Calculated properties

Crystal, Symmetry, System, Theory, Result
tetragonal tantalum fluoride TaF4, I4/mmm, -, HSE06, calculated band gap 2.2 eV
cubic magnesium palladium antimonide Mg3Pd4Sb, Im-3m, -, OFR2, net magnetic moment μ 0.0 μ_B/atom
α-Sn, Fd-3m, -, r2SCAN+rVV10, net magnetic moment μ 0.0 μ_B/atom
orthorhombic AcSCl(010) surface, Pbca, -, r2SCAN+rVV10, IP 6.2 eV
hexagonal SrCoAl4 intermetallic, P6/mmm, "(10-10) surface, without spin polarization", r2SCAN, surface energy σ 0.8 J/m2
InCrNbO7, P3, -, r2SCAN+rVV10, D_calc 4.62 g/cm3; energy above the convex hull of competing phases 88 meV atom⁻¹; E_coh 5.44 eV per atom
Zr4In2N, I41/amd, neutral N vacancy, r2SCAN, change in total supercell magnetisation on introducing a vacancy 0.00 μB
La2Pd4Ga3, Cmce, (021) surface, the study of adsorption in HSE06 (starting from r2SCAN's structures), HSE06 adsorption energy of H -0.62 eV; CO adsorption energy (HSE06) -1.35 eV; HSE06 adsorption energy difference E_ads(H) − E_ads(CO) 0.74 eV